hexagonal Mo₂CoNiP₂ in P6̄2m, under 6 GPa pressure; DFT (PBEsol); electronic DOS in a window of about ±0.4 eV centered on the Fermi energy 0.616 states/eV per atom
Chevrel-phase LiMo₆Se₈; DFT (PBEsol); electronic DOS in a window of about ±0.4 eV centered on the Fermi energy 0.547 states/eV per atom
monoclinic TaSbSe₅ in P2/m; DFT (PBE); electronic DOS in a window of about ±0.4 eV centered on the Fermi energy 0.435 states/eV per atom
trigonal Hf₂Zr₃VN₆ in P3m1; SCAN; electronic DOS in a window of about ±0.4 eV centered on the Fermi energy 0.352 states/eV per atom
hexagonal V₄AlC₃ in P6₃/mmc, using the V₄InC₃ cell parameters; DFT (PBEsol); electronic DOS in a window of about ±0.4 eV centered on the Fermi energy 0.424 states/eV per atom
monoclinic HfNbV₂O₈ in P2, non-spin-polarized; optB86b-vdW (remark: doubtful); electronic DOS in a window of about ±0.4 eV centered on the Fermi energy 0.783 states/eV per atom
FeTeS in P21/c, +2% uniaxial strain along [010]; DFT-LDA (remark: doubtful); electronic DOS in a window of about ±0.4 eV centered on the Fermi energy 0.588 states/eV per atom
NiCu7In4 in P-3m1; DFT (PBEsol); electronic DOS in a window of about ±0.4 eV centered on the Fermi energy 0.262 states/eV per atom